crystal, system, theory, remark, result
"180° polarization domain wall on the (010) plane of orthorhombic HfO₂ (space group No. 29, Pca2_1)", "tetragonal pattern retained, polar layers in registry, -3% biaxial strain perpendicular to the polar axis", GGA-PBEsol, not checked against measurements, wall energy 507.4 mJ/m²; barrier for the whole wall to move one step (with oxygen staying in its cation tetrahedron) 26.1 mJ/m²; change in polarization across the wall (with oxygen staying in its cation tetrahedron) 127.2 μC/cm²
"180° polarization domain wall on the (010) plane of orthorhombic ZrO₂ (space group No. 29, Pca2_1)", "with the tetragonal pattern reversed and the polar layers in register, which is locally Pbca, strained across the polar axis by -3% along a and 0% along b", r2SCAN+rVV10, not checked against measurements, wall energy -42 mJ/m²; barrier for the whole wall to move one step (with oxygen staying in its cation tetrahedron) 324.1 mJ/m²; field that removes the barrier for the whole wall to move at 0 K (with oxygen staying in its cation tetrahedron) 19 MV/cm; change in polarization across the wall (with oxygen staying in its cation tetrahedron) 115.8 μC/cm²; expansion across the wall -3 pm
180° DW on (112̄0) in wurtzite-type AlN, "(11-20) armchair IDB, εxx = εyy = -4% with z ∥ c", r2SCAN meta-GGA, not checked against measurements, wall energy 340.9 mJ/m²; barrier for the whole wall to move one step 458.1 mJ/m²; change in polarization across the wall 309.0 μC/cm²
"180° polarization domain wall on the (010) plane of orthorhombic Zr₀.₇₅Hf₀.₂₅O₂ (space group No. 29, Pca2_1)", "with the tetragonal pattern kept and the polar layers shifted by half a cell, cations ordered with one Hf in each 12-atom cell", r2SCAN meta-GGA, not checked against measurements, wall energy 287.5 mJ/m²; barrier for the whole wall to move one step (with oxygen staying in its cation tetrahedron) 64.3 mJ/m²; change in polarization across the wall (with oxygen staying in its cation tetrahedron) 103.6 μC/cm²
"180° polarization domain wall on the (010) plane of orthorhombic Hf₀.₅Zr₀.₅O₂ (space group No. 29, Pca2_1)", "with the tetragonal pattern kept and the polar layers in register, cations ordered in planes that alternate along b", HSE06 on r2SCAN+rVV10 geometries, not checked against measurements, wall energy 324.3 mJ/m²; barrier for the whole wall to move one step (with oxygen staying in its cation tetrahedron) 45.9 mJ/m²